Calculated properties

formula  space group  system  theory  remark  isotropic ²⁹Si hyperfine coupling a [MHz]  axial ²⁹Si hyperfine coupling b (A∥ = a + 2b) [MHz]
diamond cubic Si  Fd3̄m  substitutional In impurity next to a Fe interstitial, charge 0, spin 3/2, about C2v symmetry, nucleus: Si with 4 Si at 2.34 to 2.41 Å and 1 Fe at 2.78 Å, 2.78 Å from the atom with the most spin, mean of 4 alike  DD-PBE0 on HSE06 geometries  the isotropic part lacks core polarization  -5.31  0.56